Calculated properties

Compound & Case & Functional & Remark & Energy barrier to polarisation reversal, ΔE$_b$ [meV per formula unit] & E$_{reversed}$ − E$_{initial}$ (dopants fixed in place) [meV per formula unit] & P$_s$ = ΔP/2 along the c axis [μC cm⁻²] \\
\hline
polar orthorhombic (Pca21) Hf0.5Zr0.5O2 with Ga on 6.25% of the cation sites and F on 3.12% of the anion sites & stress-free, one quasi-random Hf15Zr15Ga2O62F2 cell, uniform polarization reversal through the tetragonal structure & LDA & not checked against measurements; the tetragonal structure is distorted & 49.7 & 24.8 & 49.6 \\